First-principles data

r2SCAN ΔSCF on r2SCAN+rVV10 geometries run on (101) surface of α-cristobalite SiO₂ with a single-silanol density of 4.9 nm⁻², C atom (in C6H19HfInN3O2; bonded to 3 H and N; 1.3 Å above the adsorbate-free surface's top heavy atom) of the adsorbed product of the step In-O-H* + Hf(NMe2)4 → In-O-Hf(NMe2)3* + HNMe2 (earlier: InMe3 binds at O-H and loses Me as CH4, then H2O replaces the grafted group's Me with OH, releasing CH4 (twice)), coverage 0.61 per nm² (remark: not checked against measurements; the product may have lower forms) finished: core-level C 1s binding-energy shift (relative to C bonded to 3 H and N in gaseous Hf(NMe2)4) = -0.09 eV, initial-state part of the C 1s shift (relative to C bonded to 3 H and N in gaseous Hf(NMe2)4) = 0.59 eV, final-state (screening) part of the C 1s shift (relative to C bonded to 3 H and N in gaseous Hf(NMe2)4) = -0.68 eV